DFT results

LaAgSeSO8 (space group P3m1), +2.4% biaxial strain in the (0001) plane
functional: hybrid DFT (HSE06)
calculated electronic band gap: 4.80 eV

hexagonal TaAu<sub>2</sub> (space group P6/mmm, No. 191)
functional: hybrid DFT (HSE06)
calculated electronic band gap: 0.00 eV

orthorhombic Ti<sub>2</sub>VMoSe<sub>8</sub> (space group Pmm2, No. 25)
functional: BEEF-vdW
calculated electronic band gap: 0.00 eV

tetragonal Ag<sub>2</sub>Li<sub>2</sub>TiS<sub>4</sub> (space group I-42m, No. 121)
functional: r2SCAN-L
calculated electronic band gap: 1.97 eV